Computed values

trigonal CdCu<sub>2</sub>Cs<sub>3</sub>Br<sub>9</sub> in P-3m1; r2SCAN+U+rVV10; wavelength (dip in reflectance) 590 nm; reflectance (dip in reflectance) 1 %
Nb2SnC MAX phase in P63/mmc; r²SCAN; wavelength (dip in reflectance) 530 nm; reflectance (dip in reflectance) 44 %
orthorhombic Al<sub>4</sub>AuPdCa<sub>2</sub> in Amm2; r²SCAN; wavelength (dip in reflectance) 530 nm; reflectance (dip in reflectance) 48 %
tetragonal Ru<sub>2</sub>CrMg in P4/mmm; r²SCAN; wavelength (dip in reflectance) 500 nm; reflectance (dip in reflectance) 60 %
orthorhombic PtY<sub>4</sub>Te<sub>3</sub> in Cmmm; r2SCAN+rVV10; wavelength (dip in reflectance) 670 nm; reflectance (dip in reflectance) 25 %
tetragonal IrNi<sub>2</sub>Mn in P4/mmm; r²SCAN; wavelength (dip in reflectance) 700 nm; reflectance (dip in reflectance) 60 %
tetragonal Cu<sub>2</sub>Sc in I4/mmm; r²SCAN; wavelength (dip in reflectance) 710 nm; reflectance (dip in reflectance) 43 %
monoclinic La<sub>6</sub>Si<sub>2</sub>Te<sub>3</sub>S in C2/m; r2SCAN+rVV10; wavelength (dip in reflectance) 620 nm; reflectance (dip in reflectance) 28 %
hexagonal Ir<sub>3</sub>Rh<sub>2</sub>Y in P6/mmm; r²SCAN; wavelength (dip in reflectance) 400 nm; reflectance (dip in reflectance) 56 %
orthorhombic PdY<sub>2</sub> in Pnma; r²SCAN; wavelength (dip in reflectance) 400 nm; reflectance (dip in reflectance) 37 %
tetragonal Ir<sub>4</sub>NbCa<sub>2</sub>Ge<sub>3</sub> in P-4m2; r²SCAN; wavelength (dip in reflectance) 500 nm; reflectance (dip in reflectance) 42 %
orthorhombic InZnSr in Pnma; r²SCAN; wavelength (dip in reflectance) 440 nm; reflectance (dip in reflectance) 50 %